{"compound": "HfSi₂O₆", "space_group": "C222", "system": "lattice fixed to that of TiSi₂O₆", "method": "DFT (PBE)", "remark": "doubtful", "directionally averaged hole effective mass (harmonic mean) [m_0]": 1.707}
{"compound": "Ni₃Ag₂Cu", "space_group": "P3m1", "method": "EAM (force field)", "elastic modulus C44 [GPa]": 28.71, "isotropic Poisson ratio (VRH)": 0.372, "vL (polycrystal) [km/s]": 4.165, "transverse sound velocity vt of the polycrystalline aggregate [km/s]": 1.878, "Debye temperature (elastic) [K]": 264.0}
{"compound": "TiReFeNi", "space_group": "P4mm", "method": "MACE-MPA-0 (machine-learned potential)", "elastic modulus C44 [GPa]": 84.88, "isotropic Poisson ratio (VRH)": 0.384}
{"compound": "LuTaO₄", "space_group": "Cmmm", "method": "DFT (PBEsol)", "remark": "doubtful", "electron band mass [m_0]": 0.88}
{"compound": "SrMgF₄", "space_group": "R-3m", "method": "DFT (PBE)", "calculated lowest direct band-gap energy E_dir [eV]": 6.461}
{"compound": "ferroelectric LiNbO₃", "space_group": "R3c", "system": "starting from the monoclinic Cc structure", "method": "DFT (PBE)", "calculated bandgap energy [eV]": 3.53, "observed": "band gap = 4.0 eV (approximate value)"}
{"compound": "BaSrZrSnO₆", "space_group": "F-43m", "method": "DFT (PBE)", "remark": "doubtful", "directionally averaged hole effective mass (harmonic mean) [m_0]": 1.202}
{"compound": "PbSnHfTiO6", "space_group": "F-43m", "system": "at 9 GPa", "method": "PET-MAD-S 1.6 (machine-learned potential)", "volume per atom [Å3/atom]": 12.4}